HCl on nickel-terminated δ-Ni₂Si(100) (axes b < a < c) with a pre-existing hydrogen coverage of 11.5 atoms per nm², A = 1.05 nm²; r²SCAN+rVV10//rev-vdW-DF2 (remark: the same calculation in rev-vdW-DF2 missed its lab check on clean surfaces; an adsorbed state may be short-lived); energy of adsorption (negative = exothermic) -0.38 eV; ΔE_ads relative to the clean surface (positive = weaker adsorption) 0.22 eV
MoOCl₃ on O-precovered Mo(110) (10.7 O/nm²), A = 1.12 nm²; rev-vdW-DF2 (remark: this method missed its lab check on clean surfaces; the layer rearranges into a higher form than its reference, and a lower one may exist; an adsorbed state may be short-lived; it may split as it lands; a ligand has nearly left the adsorbed molecule; the layer has a lower arrangement that the search missed); energy of adsorption (negative = exothermic) -3.18 eV; ΔE_ads relative to the clean surface (positive = weaker adsorption) 2.19 eV
CF₄ on aminated m-HfO₂(001) (3.8 bridging NH₂ and 3.8 bridging OH per nm²), intact molecule, surface coverage 0.95 nm^-2; HSE06-D3//r²SCAN+rVV10 (remark: not checked against measurements; the surface is metastable, as it has a lower form); adsorption energy, defined as E(adsorbate/surface) − E(surface) − E(free adsorbate) -0.22 eV
CH₃CH₂OH adsorbed on the (111) face of rhodium after preadsorption of 1.9 C5H4CH3 groups per nm², A = 1.57 nm²; RPBE//rev-vdW-DF2 (remark: the same calculation in rev-vdW-DF2 missed its lab check on clean surfaces); energy of adsorption (negative = exothermic) 0.30 eV
HBr adsorbed on fluorinated rutile GeO2(110), with 5.6 terminal F and 5.6 bridging F per nm², coverage 0.93 per nm², intact; r²SCAN+rVV10 in VASP (remark: not checked against measurements; depends on the slab's thickness); adsorption energy, defined as E(adsorbate/surface) − E(surface) − E(free adsorbate) -0.27 eV
OH adsorbed on fluorinated α-Al2O3(0001), with 5.1 terminal F and 5.1 bridging F per nm², coverage 0.73 per nm², intact; RPBE-D3//r²SCAN+rVV10 (remark: not checked against measurements); adsorption energy, defined as E(adsorbate/surface) − E(surface) − E(free adsorbate) -0.88 eV
adsorbed Si₂Cl₆ on the silicon-terminated (101̄2) surface of TaSi₂ already bearing 6.5 CH₃O per square nanometer, A = 1.53 nm²; rev-vdW-DF2 (remark: this method missed its lab check on clean surfaces); energy of adsorption (negative = exothermic) -0.39 eV; ΔE_ads relative to the clean surface (positive = weaker adsorption) 0.13 eV
SiHCl3 adsorbed on fluorinated bixbyite Y2O3(111), with 3.1 bridging F per nm², coverage 0.52 per nm², intact; HSE06-D3//r²SCAN+rVV10 (remark: not checked against measurements; at best metastable, as a reacted form is lower in r2SCAN+rVV10); adsorption energy, defined as E(adsorbate/surface) − E(surface) − E(free adsorbate) -2.20 eV
C₆H₆ adsorbed on CsCl-type RuSi(110), Ru/Si termination, Si precoverage 14.4 nm⁻², A = 0.97 nm²; RPBE//rev-vdW-DF2 (remark: the same calculation in rev-vdW-DF2 missed its lab check on clean surfaces); energy of adsorption (negative = exothermic) 0.26 eV
AlHBr₂ on Al-terminated D0₂₃-ZrAl₃(110); rev-vdW-DF2 (remark: this method missed its lab check); energy of adsorption (negative = exothermic) -2.34 eV; reaction energy of formation from solid aluminum, gaseous HBr and gaseous H₂ -3.98 eV
Al(C2H5)3 adsorbed on Al/Ir-terminated IrAl(110) precovered with 2.9 CH2CHCH2 per nm², 1.02 nm² cell; RPBE//rev-vdW-DF2 (remark: the same calculation in rev-vdW-DF2 missed its lab check on clean surfaces; an adsorbed state may be short-lived; it may split as it lands); energy of adsorption (negative = exothermic) 1.11 eV
EtOH adsorbed on Cu(100), with half a layer of Cl in fourfold hollows (c(2×2)), intact molecule, surface coverage 0.99 nm^-2; rev-vdW-DF2 (remark: not checked against measurements); adsorption energy, defined as E(adsorbate/surface) − E(surface) − E(free adsorbate) -0.25 eV
CF4 adsorbed on Si(111), with one Cl on each top Si atom, coverage 0.87 per nm², intact; HSE06-D3//r²SCAN+rVV10 (remark: not checked against measurements); adsorption energy, defined as E(adsorbate/surface) − E(surface) − E(free adsorbate) -0.11 eV
SiCl₄/Si-terminated Mo₃Si(110) with an F precoverage of 14.8 nm⁻², A = 1.35 nm²; RPBE//rev-vdW-DF2 (remark: the same calculation in rev-vdW-DF2 missed its lab check on clean surfaces; the surface itself rearranges; the layer has a lower arrangement that the search missed; may include a further rebuilding of the surface); energy of adsorption (negative = exothermic) 0.21 eV; ΔE_ads relative to the clean surface (positive = weaker adsorption) -0.09 eV
adsorption system of GeH₄ on hydroxylated In₂O₃(111) (bixbyite), 3.4 bridging OH nm^-2, intact molecule, surface coverage 0.56 nm^-2; HSE06-D3//r²SCAN+rVV10 (remark: not checked against measurements); adsorption energy, defined as E(adsorbate/surface) − E(surface) − E(free adsorbate) -0.47 eV
SiH4 adsorbed on Co/Si-terminated CoSi(100) precovered with 3.2 Me-amd per nm², 1.56 nm² cell, Me-amd: N,N'-dimethylacetamidinate; RPBE//rev-vdW-DF2 (remark: the same calculation in rev-vdW-DF2 missed its lab check on clean surfaces; it may split as it lands; the layer has a lower arrangement that the search missed); energy of adsorption (negative = exothermic) 0.25 eV
Co(CO)3(NO) adsorbed on TiN(111), with a full layer of NH in the places of the next N, coverage 1.08 per nm², intact; vdW-DF2 (remark: not checked against measurements; an idealized termination); adsorption energy, defined as E(adsorbate/surface) − E(surface) − E(free adsorbate) -0.52 eV
CH₃CCH adspecies on the Al termination of Ni₂Al₃(101̄1); RPBE//rev-vdW-DF2 (remark: the same calculation in rev-vdW-DF2 missed its lab check); energy of adsorption (negative = exothermic) -1.87 eV; formation energy referenced to gas-phase CH₄ and H₂ 3.10 eV
Al(CH3CH(CH2)CH3)3 adsorbed on Al/Ni-terminated NiAl(110) precovered with 1.8 PF3 per nm², A = 1.64 nm²; RPBE//rev-vdW-DF2 (remark: the same calculation in rev-vdW-DF2 missed its lab check on clean surfaces; an adsorbed state may be short-lived); energy of adsorption (negative = exothermic) 0.66 eV
WF6 adsorbed on bare tetragonal SrTiO3(001), SrO-ended, coverage 0.83 per nm², intact; HSE06-D3//r²SCAN+rVV10 (remark: not checked against measurements; the real surface's reconstruction is left out); adsorption energy, defined as E(adsorbate/surface) − E(surface) − E(free adsorbate) -4.67 eV
W(NtBu)2(NMe2)2 adsorbed on 4H-SiC(0001), with one H on each top Si atom, intact molecule, surface coverage 0.64 nm^-2; HSE06-D3//r²SCAN+rVV10 (remark: not checked against measurements); adsorption energy, defined as E(adsorbate/surface) − E(surface) − E(free adsorbate) -0.86 eV
N2 adsorbed on Ru(0001) precovered with 5.9 Cl per nm², 1.02 nm² cell; RPBE//rev-vdW-DF2 (remark: the same calculation in rev-vdW-DF2 missed its lab check on clean surfaces); energy of adsorption (negative = exothermic) -0.28 eV; ΔE_ads relative to the clean surface (positive = weaker adsorption) 0.03 eV
SiH₂Cl₂ adsorbed on Si-terminated tetragonal WSi₂(112) precovered with 9.6 CO per nm², A = 1.24 nm²; r²SCAN+rVV10//rev-vdW-DF2 (remark: the same calculation in rev-vdW-DF2 missed its lab check on clean surfaces; the surface itself rearranges; the layer rearranges into a lower form than its reference; the layer has a lower arrangement that the search missed; the search may have missed a lower arrangement of the layer; may include a further rebuilding of the surface; the layer is metastable); energy of adsorption (negative = exothermic) -0.36 eV; ΔE_ads relative to the clean surface (positive = weaker adsorption) 0.03 eV
CH2CNCCH adsorbed on Co/Si-terminated CoSi2(110); rev-vdW-DF2 (remark: this method missed its lab check); energy of adsorption (negative = exothermic) -4.13 eV; ΔE_form with CH₄, NH₃ and H₂ gases as the energy reference 5.24 eV
C₂H₂ on the Al/Co-terminated (110) surface of CoAl at an initial AlCl coverage of 4.4 nm⁻², A = 0.91 nm²; r²SCAN+rVV10//rev-vdW-DF2 (remark: the same calculation in rev-vdW-DF2 missed its lab check on clean surfaces; the slab's lower magnetic state isn't used); energy of adsorption (negative = exothermic) -3.54 eV; ΔE_ads relative to the clean surface (positive = weaker adsorption) -0.06 eV
Ru(CO)4 adsorbed on Al-terminated RuAl(100) precovered with 13.0 H per nm², 1.07 nm² cell; RPBE//rev-vdW-DF2 (remark: the same calculation in rev-vdW-DF2 missed its lab check on clean surfaces; the layer rearranges into a higher form than its reference, and a lower one may exist; it may split as it lands); energy of adsorption (negative = exothermic) -1.38 eV; ΔE_ads relative to the clean surface (positive = weaker adsorption) 0.59 eV
aniline adsorbed on β-Si3N4(0001) with 6.0 Cl and 6.0 NH per nm², intact molecule, surface coverage 0.67 nm^-2; ωB97M-V//r²SCAN+rVV10 (remark: not checked against measurements); adsorption energy, defined as E(adsorbate/surface) − E(surface) − E(free adsorbate) -0.45 eV
CH₃ on Al-terminated Al₃Ta(110) with 17.2 preadsorbed Al atoms per nm², A = 1.4 nm²; RPBE//rev-vdW-DF2 (remark: the same calculation in rev-vdW-DF2 missed its lab check on clean surfaces; the surface itself rearranges); energy of adsorption (negative = exothermic) -1.52 eV; ΔE_ads relative to the clean surface (positive = weaker adsorption) 0.28 eV
adsorbed TiBr₄ on the aluminum-terminated (110) surface of Al₃Ti already bearing 3.6 CH₃CH(CH₂)CH₃ per square nanometer, A = 1.4 nm²; RPBE//rev-vdW-DF2 (remark: the same calculation in rev-vdW-DF2 missed its lab check on clean surfaces; the program warned about an electronic state; an adsorbed state may be short-lived); energy of adsorption (negative = exothermic) 0.36 eV
AlH3(N(CH3)3) adsorbed on Al-terminated θ-CuAl2(001) precovered with 1.1 hfac per nm², 1.83 nm² cell, hfac: hexafluoroacetylacetonate; rev-vdW-DF2 (remark: this method missed its lab check on clean surfaces); energy of adsorption (negative = exothermic) -1.94 eV
SiH₃CH₃ on Ni/Si-terminated NiSi(111) with 1.9 dmap nm⁻² preadsorbed, 1.54 nm² cell, dmap: 1-dimethylamino-2-propoxide; r²SCAN+rVV10//rev-vdW-DF2 (remark: the same calculation in rev-vdW-DF2 missed its lab check on clean surfaces; an adsorbed state may be short-lived; the layer has a lower arrangement that the search missed); energy of adsorption (negative = exothermic) -0.27 eV
HCN adsorbed on Ir(111) precovered with 3.9 N per nm², 1.03 nm² cell; RPBE//rev-vdW-DF2 (remark: the same calculation in rev-vdW-DF2 missed its lab check on clean surfaces); energy of adsorption (negative = exothermic) -0.46 eV; ΔE_ads relative to the clean surface (positive = weaker adsorption) 0.21 eV